- amorphous In-Zn-O with In:Zn = 1:3, Zn atom (with a share of the trapped electrons; neighbours O at 1.98, 2.01 and 2.01 Å; nearest metal Zn at 2.45 Å; 2.57 Å from the defect) at interstitial H (charge -1; as a hydroxyl; nearest metals Zn at 2.3 Å, Zn at 2.5 Å, Zn at 2.6 Å, In at 2.7 Å and Zn at 3.0 Å): LAK on r²SCAN geometries (remark: such values missed their lab check; a learned potential made the glass; it may ionize in a larger cell; metals trap two of the electrons, and in HSE06 such forms are almost never as stable as charge +1) ⁶⁷Zn quadrupole coupling C_Q (eQV_zz/h) -12.4 MHz, electric field gradient asymmetry parameter 0.53
- low-density non-crystalline InGaZnO4 (mass density 4.75 g/cm³), Zn atom (bonded to 4 O at 1.89 to 2.05 Å) (the lower in coupling of 2 such), quenched structure 5, no defects: r2SCAN meta-GGA (remark: such values missed their lab check; a learned potential made the glass) ⁶⁷Zn quadrupole coupling C_Q (eQV_zz/h) -23.4 MHz, electric field gradient asymmetry parameter 0.33
- amorphous InGaZnO_x (In/Ga/Zn molar ratio 1/3/6), Zn atom (bonded to 4 O; 3.12 Å from the defect) at interstitial H (charge -1; as a hydroxyl; nearest metals Ga at 2.3 Å, Zn at 2.4 Å, Zn at 2.5 Å, Zn at 2.6 Å and Zn at 2.6 Å): HSE06 on r²SCAN geometries (remark: such values missed their lab check; a learned potential made the glass; metals trap two of the electrons, and in HSE06 such forms are almost never as stable as charge +1; includes a lasting rearrangement of the glass) ⁶⁷Zn quadrupole coupling C_Q (eQV_zz/h) 18.9 MHz
- amorphous InGaZnO_x (In/Ga/Zn molar ratio 5/1/3), Zn atom (bonded to 4 O; 2.31 Å from the defect) at an O vacancy holding two H (charge +2; as one H on metal and a hydroxyl; the missing O was bonded to 2 In and 1 Zn; nearest metals In at 2.0 Å, In at 2.1 Å, Zn at 2.3 Å, In at 3.2 Å and Zn at 3.3 Å): HSE06 on r²SCAN geometries (remark: such values missed their lab check; a learned potential made the glass) ⁶⁷Zn quadrupole coupling C_Q (eQV_zz/h) 20.9 MHz